Calculated properties

| crystal | case | theory | remark | result |
|---|---|---|---|---|
| gaseous n-C3F7 | name: heptafluoropropyl radical | G0W0@ωB97X-D3(BJ)//ωB97X-D3(BJ) | not checked against measurements | binding energy of occupied level 13 counted down from the HOMO, degenerate levels counted once 20.8 eV; binding energy of occupied level 14 counted down from the HOMO, degenerate levels counted once 21.5 eV; binding energy of occupied level 15 counted down from the HOMO, degenerate levels counted once 21.7 eV; binding energy of occupied level 16 counted down from the HOMO, degenerate levels counted once 23.1 eV; binding energy of occupied level 17 counted down from the HOMO, degenerate levels counted once 24.6 eV; binding energy of occupied level 18 counted down from the HOMO, degenerate levels counted once 26.9 eV |
| gaseous Nb(NEt2)3 | name: tris(diethylamido)niobium | G0W0@ωB97X-D3(BJ)//ωB97X-D3(BJ) | not checked against measurements | binding energy of occupied level 13 counted down from the HOMO, degenerate levels counted once 12.8 eV; binding energy of occupied level 14 counted down from the HOMO, degenerate levels counted once 13.0 eV; binding energy of occupied level 15 counted down from the HOMO, degenerate levels counted once 13.3 eV; binding energy of occupied level 16 counted down from the HOMO, degenerate levels counted once 13.7 eV; binding energy of occupied level 17 counted down from the HOMO, degenerate levels counted once 14.1 eV; binding energy of occupied level 18 counted down from the HOMO, degenerate levels counted once 14.8 eV |
| gaseous CoCl(NH2) | name: amidochlorocobalt | G0W0@ωB97X-D3(BJ)//ωB97X-D3(BJ) | not checked against measurements | binding energy of occupied level 13 counted down from the HOMO, degenerate levels counted once 13.1 eV; binding energy of occupied level 14 counted down from the HOMO, degenerate levels counted once 14.0 eV; binding energy of occupied level 15 counted down from the HOMO, degenerate levels counted once 14.2 eV; binding energy of occupied level 16 counted down from the HOMO, degenerate levels counted once 14.4 eV; binding energy of occupied level 17 counted down from the HOMO, degenerate levels counted once 15.5 eV; binding energy of occupied level 18 counted down from the HOMO, degenerate levels counted once 16.6 eV |
| gaseous Re(OMe) | name: methoxorhenium | G0W0@ωB97X-D3(BJ)//ωB97X-D3(BJ) | not checked against measurements | binding energy of occupied level 13 counted down from the HOMO, degenerate levels counted once 30.6 eV |
| gaseous MoH(CO)3 | name: tricarbonylhydridomolybdenum | G0W0@ωB97X-D3(BJ)//ωB97X-D3(BJ) | not checked against measurements | binding energy of occupied level 13 counted down from the HOMO, degenerate levels counted once 19.1 eV; binding energy of occupied level 14 counted down from the HOMO, degenerate levels counted once 34.4 eV |
| gaseous Mo(NMe2)4 | name: tetrakis(dimethylamido)molybdenum | G0W0@ωB97X-D3(BJ)//ωB97X-D3(BJ) | not checked against measurements | binding energy of occupied level 13 counted down from the HOMO, degenerate levels counted once 15.2 eV; binding energy of occupied level 14 counted down from the HOMO, degenerate levels counted once 15.7 eV; binding energy of occupied level 15 counted down from the HOMO, degenerate levels counted once 19.5 eV; binding energy of occupied level 16 counted down from the HOMO, degenerate levels counted once 22.4 eV; binding energy of occupied level 17 counted down from the HOMO, degenerate levels counted once 26.7 eV |
| gaseous AuCl(PF3) | name: chloro(trifluorophosphine)gold | G0W0@ωB97X-D3(BJ)//ωB97X-D3(BJ) | not checked against measurements | binding energy of occupied level 13 counted down from the HOMO, degenerate levels counted once 24.0 eV; binding energy of occupied level 14 counted down from the HOMO, degenerate levels counted once 39.8 eV |
| gaseous V(NEtMe)3 | name: tris(ethylmethylamido)vanadium | G0W0@ωB97X-D3(BJ)//ωB97X-D3(BJ) | not checked against measurements | binding energy of occupied level 13 counted down from the HOMO, degenerate levels counted once 12.3 eV; binding energy of occupied level 14 counted down from the HOMO, degenerate levels counted once 12.6 eV; binding energy of occupied level 15 counted down from the HOMO, degenerate levels counted once 13.1 eV; binding energy of occupied level 16 counted down from the HOMO, degenerate levels counted once 13.4 eV; binding energy of occupied level 17 counted down from the HOMO, degenerate levels counted once 14.2 eV; binding energy of occupied level 18 counted down from the HOMO, degenerate levels counted once 14.7 eV |
| gaseous MoCl4I | name: tetrachloroiodomolybdenum | G0W0@ωB97X-D3(BJ)//ωB97X-D3(BJ) | not checked against measurements | binding energy of occupied level 13 counted down from the HOMO, degenerate levels counted once 14.2 eV; binding energy of occupied level 14 counted down from the HOMO, degenerate levels counted once 14.2 eV; binding energy of occupied level 15 counted down from the HOMO, degenerate levels counted once 14.7 eV; binding energy of occupied level 16 counted down from the HOMO, degenerate levels counted once 21.7 eV; binding energy of occupied level 17 counted down from the HOMO, degenerate levels counted once 24.6 eV; binding energy of occupied level 18 counted down from the HOMO, degenerate levels counted once 25.6 eV |
| gaseous Co(O2CH) | name: (formato)cobalt | G0W0@ωB97X-D3(BJ)//ωB97X-D3(BJ) | not checked against measurements | binding energy of occupied level 13 counted down from the HOMO, degenerate levels counted once 14.8 eV; binding energy of occupied level 14 counted down from the HOMO, degenerate levels counted once 15.6 eV; binding energy of occupied level 15 counted down from the HOMO, degenerate levels counted once 16.4 eV; binding energy of occupied level 16 counted down from the HOMO, degenerate levels counted once 19.7 eV; binding energy of occupied level 17 counted down from the HOMO, degenerate levels counted once 29.9 eV; binding energy of occupied level 18 counted down from the HOMO, degenerate levels counted once 32.9 eV |
| gaseous MoO2Cl(OH) | name: chloro(hydroxo)dioxomolybdenum | G0W0@ωB97X-D3(BJ)//ωB97X-D3(BJ) | not checked against measurements | binding energy of occupied level 13 counted down from the HOMO, degenerate levels counted once 31.8 eV |
| gaseous CCl2I | name: dichloroiodomethyl radical | G0W0@ωB97X-D3(BJ)//ωB97X-D3(BJ) | not checked against measurements | binding energy of occupied level 13 counted down from the HOMO, degenerate levels counted once 22.7 eV; binding energy of occupied level 14 counted down from the HOMO, degenerate levels counted once 26.1 eV; binding energy of occupied level 15 counted down from the HOMO, degenerate levels counted once 28.3 eV |
| gaseous BCl2(StBu) | name: (tert-butanethiolato)dichloroborane | G0W0@ωB97X-D3(BJ)//ωB97X-D3(BJ) | - | binding energy of occupied level 13 counted down from the HOMO, degenerate levels counted once 18.6 eV |
| gaseous SnMe2(iPr) | name: isopropyldimethyltin | G0W0@ωB97X-D3(BJ)//ωB97X-D3(BJ) | not checked against measurements | binding energy of occupied level 13 counted down from the HOMO, degenerate levels counted once 15.6 eV; binding energy of occupied level 14 counted down from the HOMO, degenerate levels counted once 19.0 eV; binding energy of occupied level 15 counted down from the HOMO, degenerate levels counted once 21.8 eV; binding energy of occupied level 16 counted down from the HOMO, degenerate levels counted once 22.2 eV; binding energy of occupied level 17 counted down from the HOMO, degenerate levels counted once 24.6 eV |
| gaseous Ta(NEtMe)3 | name: tris(ethylmethylamido)tantalum | G0W0@ωB97X-D3(BJ)//ωB97X-D3(BJ) | not checked against measurements | binding energy of occupied level 13 counted down from the HOMO, degenerate levels counted once 14.7 eV; binding energy of occupied level 14 counted down from the HOMO, degenerate levels counted once 15.1 eV; binding energy of occupied level 15 counted down from the HOMO, degenerate levels counted once 15.6 eV; binding energy of occupied level 16 counted down from the HOMO, degenerate levels counted once 15.9 eV; binding energy of occupied level 17 counted down from the HOMO, degenerate levels counted once 16.3 eV; binding energy of occupied level 18 counted down from the HOMO, degenerate levels counted once 19.2 eV |
| gaseous RuCp | name: (cyclopentadienyl)ruthenium | G0W0@ωB97X-D3(BJ)//ωB97X-D3(BJ) | not checked against measurements | binding energy of occupied level 13 counted down from the HOMO, degenerate levels counted once 17.4 eV; binding energy of occupied level 14 counted down from the HOMO, degenerate levels counted once 17.8 eV; binding energy of occupied level 15 counted down from the HOMO, degenerate levels counted once 22.3 eV; binding energy of occupied level 16 counted down from the HOMO, degenerate levels counted once 26.5 eV |